When Mg3WO6 [R-3] is calculated with DFT (PBEsol), the mean electronic relative permittivity is 4.154 and the long-wavelength refractive index (mean over directions) is 2.038.

We ran DFT (PBEsol) on TiSnS4 [P21/c] and found that its density of states within about 0.4 eV of the Fermi level is 0.416 states/eV per atom, its shear modulus (Hill average) is 37.29 GPa, its Young's modulus (Hill average) is 98.65 GPa, its Poisson's ratio (Hill average) is 0.323, its longitudinal speed of sound in a polycrystal is 5.750 km/s and its transverse speed of sound in a polycrystal is 2.941 km/s.